First-principles data

When the etch step (*O)3SiF + HF(g) + H2O(g) → (*O)2SiF2 + *OH + H2O(g) (HF breaking the Si-O back bond, with H2O as the proton's relay) on a-SiO2 (1.4 free OH nm⁻²) (Si site with initial bond lengths Si-F 1.58 Å and Si-O 1.62, 1.64, 1.66 Å, breaking the 1.66 Å bond, 1.45 nm² cell) is calculated with r2SCAN+rVV10 (remark: one patch of a glass that a learned potential made; one site of one small amorphous model; the surface is metastable, as it has a lower form), the calculated pre-reaction bandgap of the thin slab with surface states is 5.76 eV and the calculated gap between the highest occupied and lowest unoccupied levels of the thin slab at the TS, including surface states is 5.60 eV.